Simulation summary

beta-Ga<sub>2</sub>O<sub>3</sub> (C2/m, no. 12), N<sub>i</sub> defect, charge +2, spin 1/2, about C1 symmetry, nucleus: Ga with 6 O at 1.89 to 2.21 Å, 2.78 Å from the atom with the most spin | HSE06 hybrid DFT | quadrupole coupling eQVzz/h of ⁶⁹Ga 19.9 MHz | field-gradient asymmetry η 0.41 | net spin on the atom (in its Voronoi cell) 0.005 electrons | net s spin on the atom (in its PAW sphere) 0.002 electrons | net p spin on the atom (in its PAW sphere) 0.002 electrons | net d spin on the atom (in its PAW sphere) 0.001 electrons
wurtzite GaN, Ge<sub>Ga</sub>–V<sub>Ga</sub> complex, charge +1, spin 3/2, about C1 symmetry, nucleus: Ga with 4 N at 1.93 to 1.94 Å, 1.93 Å from the atom with the most spin | DD-PBE0 on HSE06 geometries (remark: the ground state is unsure) | quadrupole coupling eQVzz/h of ⁶⁹Ga 9.86 MHz | net spin on the atom (in its Voronoi cell) -0.003 electrons
InGaZnO<sub>4</sub> (P2/m, no. 10), V<sub>In</sub> defect, Ga and Zn ordered in rows, charge -2, spin 1/2, on the In site with 6 O at a mean 2.19 Å, about Cs symmetry, nucleus: Ga with 5 O at 1.86 to 2.21 Å, 4.62 Å from the atom with the most spin, mean of 2 alike | HSE06 hybrid DFT | quadrupole coupling eQVzz/h of ⁶⁹Ga -10.7 MHz | field-gradient asymmetry η 0.47 | net spin on the atom (in its Voronoi cell) 0.000 electrons
low quartz (SiO<sub>2</sub>), Ga<sub>Si</sub>–N<sub>O</sub> complex, charge +1, spin 1/2, about C1 symmetry, nucleus: Ga with 3 O at 1.74 to 2.06 Å and 1 N at 1.95 Å, part of the defect, 1.95 Å from the atom with the most spin | DD-PBE0 on HSE06 geometries | quadrupole coupling eQVzz/h of ⁶⁹Ga -60.6 MHz | net spin on the atom (in its Voronoi cell) -0.006 electrons